According to HSE06, the (11-20) InIr2O6 surface (space group P-31m, No. 162) (5.1 Å film) (remark: doubtful: it includes the strain energy of another functional's geometry) has a surface energy σ of 1.22 J/m².
At the r²SCAN level, the (001) ReSeTe surface (space group F-43m, No. 216) (10.2 Å film) shows a surface energy σ of 0.56 J/m².
At the r²SCAN level, the (11-20) SnHgYb surface (space group P6_3mc, No. 186) (9.6 Å film) (remark: doubtful: it includes the strain energy of another functional's geometry) shows a surface energy σ of 0.94 J/m².
At the MACE-MPA-0 (machine-learned potential) level, the (11-20) GaCuPdBa surface (space group R3m, No. 160) (4.4 Å film) shows a surface energy σ of 0.72 J/m².
According to r2SCAN+D3(BJ), the (100) Pt7ZrGe2 surface (space group I4/mmm, No. 139) (6.0 Å film) has a surface energy σ of 2.27 J/m².
At the PET-OMAD-S (machine-learned potential) level, the (110) InNbTi2 surface (space group Fm-3m, No. 225) (9.2 Å film) shows a surface energy σ of 1.71 J/m².
At the r²SCAN level, the (0001) D019 PtCo3 surface (8.2 Å film) shows a surface energy σ of 2.11 J/m².
According to PBEsol, the (100) Ga3V5 surface (space group I-4m2, No. 119) (7.3 Å film) has a surface energy σ of 2.39 J/m².
At the HSE06 level, the (11-20) Au2ScYGe2 surface (space group P3m1, No. 156) (4.4 Å film) (remark: doubtful: it includes the strain energy of another functional's geometry) shows a surface energy σ of 1.23 J/m².
According to r²SCAN, the (100) Zn3PtBa surface (space group I4mm, No. 107) (4.4 Å film) (remark: doubtful: it includes the strain energy of another functional's geometry) has a surface energy σ of 0.73 J/m².
According to HISS, the (110) In4PdY5 surface (space group P4/mmm, No. 123) (9.9 Å film) (remark: doubtful: it includes the strain energy of another functional's geometry) has a surface energy σ of 0.95 J/m².
At the PET-OMAD-S (machine-learned potential) level, the (100) InIr2Nb2 surface (space group P4/mbm, No. 127) (11.5 Å film) shows a surface energy σ of 2.30 J/m².
According to PBEsol, the (101) PdCo2Fe3 surface (space group P4/mmm, No. 123) (10.4 Å film) has a surface energy σ of 2.54 J/m².
At the PBEsol level, the (101) Zn2Ni3W surface (space group P4/mmm, No. 123) (12.9 Å film) shows a surface energy σ of 2.48 J/m².
At the MACE-MPA-0 (machine-learned potential) level, the (001) PtLa2N2 surface (space group I4/mmm, No. 139) (12.6 Å film) shows a surface energy σ of 0.92 J/m².
According to PBEsol, the (11-20) ZrBe2 surface (space group P6/mmm, No. 191) (9.5 Å film) has a surface energy σ of 2.56 J/m².
According to r2SCAN+D4, the (010) surface of LaPTe (space group Pnma) (4.0 Å film) has a surface energy σ of 0.66 J/m².
According to HISS, the (100) Hg2As3Br surface (space group C2/c, No. 15) (8.0 Å film) (remark: doubtful: it includes the strain energy of another functional's geometry) has a surface energy σ of 0.29 J/m².
At the r²SCAN level, the (111) NiCo3 surface (space group Pm-3m, No. 221) (10.0 Å film) shows a surface energy σ of 2.31 J/m².
At the HSE03 level, the (110) AuPd5Mg4 surface (space group P4/mmm, No. 123) (4.5 Å film) (remark: doubtful: it includes the strain energy of another functional's geometry) shows a surface energy σ of 1.04 J/m².
According to HSE03, the (0001) Sc3YMg3 surface (space group P6_3/m, No. 176) (13.1 Å film) (remark: doubtful: it includes the strain energy of another functional's geometry) has a surface energy σ of 1.05 J/m².
According to PBEsol, the (010) PdRu3Zr2Si3 surface (space group Amm2, No. 38) (10.9 Å film) has a surface energy σ of 2.52 J/m².
At the PBEsol level, the (110) GaInLa2 surface (space group Fm-3m, No. 225) (8.1 Å film) shows a surface energy σ of 0.94 J/m².
According to HSE12s, the (11-20) NiFe2Mn surface (space group P3m1, No. 156) (6.1 Å film) (remark: doubtful: it includes the strain energy of another functional's geometry) has a surface energy σ of 0.91 J/m².
At the WC level, the (110) CdKRbO2 surface (space group I4mm, No. 107) (5.6 Å film) (remark: doubtful: it includes the strain energy of another functional's geometry) shows a surface energy σ of 0.25 J/m².
At the HSE06 level, the (101) surface of Ta4CoSi (space group P4/mcc) (5.8 Å film) (remark: doubtful: it includes the strain energy of another functional's geometry) shows a surface energy σ of 2.97 J/m².
At the PBEsol level, the (010) surface of In2MnZr2S6 (space group C2/m) (10.9 Å film) (remark: not the ground state) shows a surface energy σ of 0.81 J/m².
At the PET-MAD-S 1.6 (machine-learned potential) level, the (100) surface of Ge11C (space group C2) (8.1 Å film) shows a surface energy σ of 0.76 J/m².
At the vdW-DF3-opt2 level, the (11-20) surface of CaGeO3 (space group R-3) (7.7 Å film) (remark: doubtful: it includes the strain energy of another functional's geometry) shows a surface energy σ of 0.99 J/m².
According to PET-OMat-S (machine-learned potential), the (100) surface of MnCo4Ni8 (space group C2/m) (7.8 Å film) has a surface energy σ of 2.59 J/m².
At the LDA level, the (10-10) Nb2ZrCN2 surface (space group P-3m1, No. 164) (10.9 Å film) (remark: doubtful: it includes the strain energy of another functional's geometry) shows a surface energy σ of 2.74 J/m².
At the r²SCAN level, the (0001) Zr2HfAl4C6 surface (space group R-3m, No. 166) (16.3 Å film) shows a surface energy σ of 1.19 J/m².